Calculated properties

According to r2SCAN+rVV10, (La, P)-codoped t-HfO2 (P42/nmc) with dopants on 9.38% and 9.38% of cation sites, respectively (fully relaxed, single Hf26La3P3O64 SQS) (remark: this method missed its lab check; the tetragonal cell is distorted, and is tetragonal only on average) has an energy relative to the m-phase of -110.2 meV per formula unit.